the reaction Ru(dmbd)(CO)3* → Ru(dmbd)(CO)2* + CO* on Ru(10-15), dmbd: 2,3-dimethylbutadiene by RPBE//rev-vdW-DF2 (remark: an earlier saddle may be higher; it probably has a faster way to split) => activation barrier from the adsorbed reactant 0.25 eV, energy of the transition state relative to the gas-phase reactant -1.64 eV
ordered Hf0.5Zr0.5O2 in Pc, interstitial nitrogen, N↑ − N↓ equivalent to 0 μB at q = +5 and 1 μB at q = +4, higher-lying local minimum at q = +5 by HISS (remark: one charge is never the lowest (negative U); an unsure charge correction; a lower structure may be missing; the host itself traps this carrier about as well; this method missed its lab check) => transition level above valence band (+5/+4) 0.59 eV, transition level below conduction band (+5/+4) 5.91 eV
amorphous InZnO_x (In/Zn = 1/2), In atom (bonded to 6 O; 3.74 Å from the defect) at an O vacancy holding one H (charge -1; as H on metal; the missing O was bonded to 2 In and 2 Zn; nearest metals Zn at 1.9 Å, In at 2.1 Å, In at 2.3 Å, Zn at 2.7 Å and Zn at 3.2 Å) by LAK on r2SCAN geometries (remark: such values missed their lab check, which had only other elements; a learned potential made the glass; it may ionize in a larger cell; metals trap two of the electrons, and in HSE06 such forms are almost never as stable as charge +1) => quadrupole coupling C_Q of ¹¹⁵In 227 MHz
amorphous Si4O5N2, reaction Si-N + HBr → Si-Br + H-N of one molecule with one Si-N bond, at one 1.75 Å bond picked for a low transition state, with the attacked Si bonded to 2 O and 2 N, and the leaving N to 3 Si at angles of 115° and 129° to the bond by r2SCAN+rVV10 (remark: this method missed its lab check on reaction energies; a learned potential made the glass; the attacked bond doesn't fully break) => reaction energy (from the free gas and the empty glass, negative if favourable) -0.23 eV
non-crystalline GeS2, reaction S-S + H2O → S-OH + H-S of one molecule with one S-S bond, at one 2.05 Å bond picked for a low product, with the attacked S bonded to 2 S, and the leaving S to 1 S and 1 Ge at an angle of 98° to the bond by r2SCAN+rVV10 (remark: this method missed its lab check on reaction energies; a learned potential made the glass) => reaction energy (from the free gas and the empty glass, negative if favourable) 0.56 eV
HBr-covered Si(100), 5.1 molecules/nm² adsorbed on the clean p(2×2) buckled-dimer reconstruction, removal of one surface atom as SiBr4(g), 1.18 nm^2 surface supercell by rev-vdW-DF2//r2SCAN+rVV10 (remark: not checked against measurements; a rebuilt layer, which a real surface needn't reach; an upper bound) => removal energy (at the easiest site found, with any ligands taken from the surface) 3.18 eV
In2O3 (Ia-3) with Se on 6.25% of the In sites (1.9×10²¹ cm⁻³), periodic array of neutral dopants, site beside 6 O, at the undoped r2SCAN lattice, second-lowest competing form, moved to the site beside 6 O, site symmetry -3 by DFT (r2SCAN) (remark: not checked against measurements) => energy relative to the preferred form with site symmetry 1 0.39 eV, mean nearest-neighbor distance of Se 2.084 Å, displacement of Se from the lattice site 0.00 Å
amorphous InZnO_x (In/Zn = 1/1), Zn atom (bonded to 4 O; 3.84 Å from the defect) at an O vacancy with one H 3.6 Å away (charge -1; as H on metal; the missing O was bonded to 1 In and 3 Zn; the metals nearest to the vacant site are In at 2.0 Å, Zn at 2.1 Å, In at 2.4 Å, In at 2.6 Å and Zn at 3.1 Å) by DFT (r2SCAN) (remark: not checked against measurements; a learned potential made the glass; it may ionize in a larger cell; metals trap two of the electrons, and in HSE06 such forms are almost never as stable as charge +1; without the cell's charged background, about 0.2 eV higher per unit of positive charge; with the core hole its sign may differ) => initial-state Zn 1s binding-energy shift (relative to its element's mean in the defect-free film) -0.06 eV, initial-state Zn 1s binding-energy shift (relative to the same atom without the defect) 0.03 eV
uncovered InAs (110) crystal face, etch step HF(g) → F (on 1 In) + H (on 1 As) (HF splitting its H-F bond, starting over In and As), supercell cross-section 1.57 nm² by r2SCAN+rVV10 (remark: not checked against measurements) => activation barrier (from the adsorbed state) 0.45 eV, transition-state energy (relative to the separated reactants) -0.13 eV, reverse barrier 0.29 eV
gas-phase ion-pair formation e⁻ + NbF4(OtBu) → NbF4⁻ + OtBu⁺ (rearranged) + e⁻ by ωB97M-V//ωB97X-D3(BJ) (remark: not checked against measurements; far from the other functionals) => thermochemical threshold energy at 0 K 8.20 eV
reactant complex of the gas-phase protolysis CoCl2 + (CH3)3CNH2 → Co((CH3)3CNH)Cl + HCl, quartet electronic state by ωB97X-D3(BJ) => Co-Cl distance (bond that the reaction breaks) 2.18 Å, Co-Cl Mayer bond order (bond that the reaction breaks) 0.90, H-N distance (bond that the reaction breaks) 1.02 Å, H-N Mayer bond order (bond that the reaction breaks) 0.95, Co-N distance (bond that the reaction forms) 2.07 Å, Co-N Mayer bond order (bond that the reaction forms) 0.45
Se-substituted polar orthorhombic HfO2 (Pca2_1) with Se on 1.56% of the anion sites, zero stress, Hf32O63Se supercell, homogeneous polarization switching via the tetragonal phase by DFT (r2SCAN) (remark: the same calculation in r2SCAN+rVV10 missed its lab check; the tetragonal structure is no minimum here, so the path may pass by others; real films switch at far lower fields) => intrinsic coercive field from the path's steepest slope (forward) 14.7 MV/cm, intrinsic coercive field from the path's steepest slope (backward) 14.8 MV/cm